Computed values

Within r2SCAN+D3(BJ), Pd substituting for Cu in stannite Cu₂HgSiTe₄ (site fraction 1/8) is found to have a computed ε(lowest unoccupied) − ε(highest occupied) of 0.000 eV.

Within optB88-vdW, BaRh2Si9 (P-1) is found to have a computed ε(lowest unoccupied) − ε(highest occupied) of 0.163 eV.